Calculated properties

diffusion of the Ti vacancy along the (101) twin boundary in C54 TiSi2, axes ordered a < b < c | RPBE (remark: not checked against measurements) | defect segregation energy with respect to bulk TiSi2 (negative = bound): -0.55 eV